Computed values

r2SCAN run on Ga2Al3P5 (space group Cm) finished: formation enthalpy = -0.65 eV atom⁻¹
HSE06+D3(BJ) run on HfZrTaSe6 (space group R3, No. 146) (remark: doubtful: it includes the strain energy of another functional's geometry) finished: formation enthalpy = -1.28 eV atom⁻¹
PBEsol+D3(BJ) run on Sr2Cd2P3 (space group C2/m, No. 12) (remark: doubtful: it includes the strain energy of another functional's geometry) finished: formation enthalpy = -0.78 eV atom⁻¹
BEEF-vdW run on Mg4WTe3O16 (space group C2) (remark: doubtful: it includes the strain energy of another functional's geometry) finished: formation enthalpy = -1.85 eV atom⁻¹
SOGGA run on PdPt5NiSn (space group Pmmm, No. 47) finished: formation enthalpy = -0.21 eV atom⁻¹
rev-vdW-DF2 run on lithium hexachloroiridate(IV) (Li2IrCl6) (space group R-3, No. 148) finished: formation enthalpy = -1.22 eV atom⁻¹
r2SCAN run on SnPb5S3Se3 (space group Cm, No. 8) finished: formation enthalpy = -0.62 eV atom⁻¹
PBEsol run on Sr7CaRu4Ga4 (space group R3m) finished: formation enthalpy = -0.17 eV atom⁻¹
r2SCAN run on vanadium diselenide (VSe2) (space group P63/mmc, No. 194), 2D slab, 1-layer (remark: doubtful: it includes the strain energy of another functional's geometry) finished: formation enthalpy = -0.82 eV atom⁻¹
r2SCAN+D4 run on In2Se3S2 (space group Cm, No. 8) (remark: doubtful: it includes the strain energy of another functional's geometry) finished: formation enthalpy = -0.38 eV atom⁻¹
HSE06 run on LaY2ScO6 (space group Cm) finished: formation enthalpy = -3.57 eV atom⁻¹
LDA run on In4Ga4As5Sb3 (space group Amm2) (remark: doubtful: it includes the strain energy of another functional's geometry) finished: formation enthalpy = -0.15 eV atom⁻¹